DFT results

Compound & Symmetry & Theory & Result \\
\hline
RbK2YV2O8 & P-3m1 & HSE06 & calculated E_g^dir 5.11 eV; calculated energy gap including spin-orbit interaction 4.97 eV \\
C16H14OS & Pc & HSE06 & calculated E_g^dir 4.29 eV; calculated energy gap including spin-orbit interaction 4.27 eV \\
Mg4In4Sn5 & I4/m & r²SCAN & n(In 5s) per atom summed over filled states 1.4; barycentre of the filled part of the In 5s band referenced to the Fermi energy -4.95 eV; n(In 5p) per atom summed over filled states 2.1; barycentre of the filled part of the In 5p band referenced to the Fermi energy -3.69 eV; n(Sn 5s) per atom summed over filled states 1.7; barycentre of the filled part of the Sn 5s band referenced to the Fermi energy -6.81 eV \\
Y6Ge2BiTe3 & C2/m & r2SCAN+rVV10 & barycentre of the filled part of the Te 5p band referenced to the Fermi energy -3.95 eV \\